DFT results

| compound | symmetry | case | theory | remark | formation energy E_f [eV] |
|---|---|---|---|---|---|
| Hf4MoPd3 | P4/mmm, no. 123 | neutral Hf vacancy defect (8-fold site), 32-atom cell, from the pure elements | r2SCAN | - | 1.67 |
| Ta3Mo5 | Im-3m, no. 229 | neutral H interstitial, 32-atom cell, Ta-rich | rev-vdW-DF2 | doubtful: it includes the strain energy of another functional's geometry | 0.12 |
| Ti3AuC | Pm-3m, no. 221 | neutral Ti vacancy defect, 40-atom cell, from the pure elements | OFR2 | doubtful: it includes the strain energy of another functional's geometry | 3.63 |
| Ga2NP | Cm | neutral N vacancy (site 2 of 3), 24-atom cell, from the pure elements | PBEsol | - | 2.15 |
| CaPb4S5 | I4/m, no. 87 | neutral Pb self-interstitial, 30-atom cell, from the pure elements | AM05 | doubtful: it includes the strain energy of another functional's geometry | 2.69 |
| SrMg4Ge3 | P4/mmm, no. 123 | neutral Mg vacancy defect, 32-atom cell, from the pure elements | PBEsol | - | 1.12 |
| BaCa6Mg2 | P4/mmm | neutral Xe interstitial, 36-atom cell, from the pure elements | HSE06 | doubtful: it includes the strain energy of another functional's geometry | 2.39 |
| ZrAsS | C2/m, no. 12 | neutral Zr vacancy defect, 30-atom cell, from the pure elements | r2SCAN+SOC | doubtful: it includes the strain energy of another functional's geometry | 6.51 |